Crystal & Space group & Case & Theory & Result \\
\hline
Mg₃S₂SeTe₃Zn₃ & #8 & +1% uniaxial strain along [010] & r²SCAN & strain energy 0.492 meV/atom; tension-positive uniaxial stress 0.591 GPa \\
In5P4Sb & Cm & +3% uniaxial strain along [100] & GFN1-xTB (tight binding) & strain energy 5.321 meV/atom; tension-positive uniaxial stress 2.081 GPa \\
CdZn3S4 & Amm2 & +0.8% biaxial strain in the (001) plane & PBEsol & strain energy 0.631 meV/atom; mean in-plane stress σ_∥ (positive = tensile) 0.612 GPa \\
alpha-beryllium oxide & - & +1% uniaxial strain along [11-20] & Tersoff (force field) & strain energy 1.012 meV/atom; tension-positive uniaxial stress 4.401 GPa \\
BiInO₄ & #13 & -1.5% biaxial strain in the (001) plane & LDA & strain energy 4.485 meV/atom; mean in-plane stress σ_∥ (positive = tensile) -3.792 GPa \\
RaAuSeF & P4/nmm & -0.5% biaxial strain in the (110) plane & PET-MAD-S 1.6 (machine-learned potential) & strain energy 0.167 meV/atom; mean in-plane stress σ_∥ (positive = tensile) -0.188 GPa \\
Ca₂SnTe₃ & #71 & +2% uniaxial strain along [010], other dimensions held & LDA & strain energy 4.236 meV/atom; tension-positive uniaxial stress 2.117 GPa \\
ordered Si₀.₅Ge₀.₅ & #115 & +3% uniaxial strain along [100], other dimensions held & MACE-MPA-0 (machine-learned potential) & strain energy 8.425 meV/atom; tension-positive uniaxial stress 3.992 GPa \\
cubic titanium disulfide & - & +2.25% shear strain between [110] and [001] & LDA & strain energy 1.210 meV/atom; shearing stress 0.971 GPa \\
Bi2OS2 & Ibam & +3% shear strain between [100] and [001] & r2SCAN+D3(BJ) & strain energy 0.858 meV/atom; shearing stress 0.547 GPa \\
WZ aluminum arsenide & - & -1.2% uniaxial strain along [0001] & PET-MAD-S 1.6 (machine-learned potential) & strain energy 1.493 meV/atom; tension-positive uniaxial stress -1.695 GPa \\
F₄SbTl & #5 & +2% biaxial strain in the (001) plane & MACE-MPA-0 (machine-learned potential) & strain energy 0.860 meV/atom; mean in-plane stress σ_∥ (positive = tensile) 0.294 GPa \\
Ba₂HfS₄ & #139 & -2.25% biaxial strain in the (001) plane, other dimensions held & PBEsol & strain energy 14.54 meV/atom; mean in-plane stress σ_∥ (positive = tensile) -4.139 GPa \\
scheelite-type lutetium orthovanadate & - & +1% biaxial strain in the (110) plane, other dimensions held & PBEsol & strain energy 2.441 meV/atom; mean in-plane stress σ_∥ (positive = tensile) 3.419 GPa \\
Z-phase CrNNb & - & +2% uniaxial strain along [001], other dimensions held & MACE-MPA-0 (machine-learned potential) & strain energy 4.060 meV/atom; tension-positive uniaxial stress 6.173 GPa \\
Ag₃C₆LiNa₂ & #155 & +1.5% uniaxial strain along [11-20] & PBEsol+D3 & strain energy 0.124 meV/atom; tension-positive uniaxial stress 0.189 GPa \\